According to hybrid DFT (HSE06), zirconium-site strontium complexed with oxygen-site chlorine in m-zirconium dioxide (charge -2, spin 1/2, on the O site with 3 Zr at a mean 2.09 Å, about C1 symmetry, nucleus: Sr with 6 O at 2.28 to 2.52 Å and 1 Cl at 2.74 Å, part of the defect, 3.64 Å from the atom with the most spin) (remark: the isotropic part lacks core polarization) has a strontium-87 Fermi-contact hyperfine coupling of 0.31 MHz and a ⁸⁷Sr anisotropic hyperfine coupling b (A∥ = a + 2b) of -0.08 MHz. According to DD-PBE0 on HSE06 geometries, a hydrogen interstitial complexed with hafnium-site strontium in HZO (space group #7) (polar orthorhombic phase, Hf and Zr in alternate (001) planes, charge 0, spin 1/2, about C1 symmetry, nucleus: Sr with 8 O at 2.30 to 3.03 Å and 1 H at 2.81 Å, part of the defect, 2.32 Å from the atom with the most spin) (remark: this charge is never the stable one; the isotropic part lacks core polarization) has a strontium-87 Fermi-contact hyperfine coupling of -19.6 MHz and a ⁸⁷Sr anisotropic hyperfine coupling b (A∥ = a + 2b) of -7.15 MHz. According to PBEsol on HSE06 geometries, a hydrogen interstitial complexed with hafnium-site strontium in o-hafnia (space group #29) (charge 0, spin 1/2, about C1 symmetry, nucleus: Sr with 7 O at 2.32 to 2.49 Å and 1 H at 2.41 Å, part of the defect, 2.32 Å from the atom with the most spin) (remark: this charge is never the stable one; the electron may be partly the host's own; the isotropic part lacks core polarization) has a strontium-87 Fermi-contact hyperfine coupling of -14.6 MHz and a ⁸⁷Sr anisotropic hyperfine coupling b (A∥ = a + 2b) of -7.09 MHz.